Calculated properties

With r²SCAN+rVV10, we obtain for an unsupported (110) slab of rutile SnO2 (space group P42/mnm) containing 4 cation layers (2×1 cell, with 2 × (O replaced by 2 F) on each face per 43 Å² cell) (remark: the same calculation in HSE06 missed its lab check; the k-mesh can miss a band edge) an ionization energy (IE) from the bulk VBM to the mean vacuum level of the two faces of 9.88 eV.